Calculated properties

tin cadmium zinc oxide (Sn2CdZnO4) (P4/mmm) by LDA+SOC => N(E) within ~0.2 eV of EF 0.186 states/eV per atom
Ge5Si (P-3m1) by LDA => lowest zone-centre optic mode frequency (negative when imaginary) 40.01 1/cm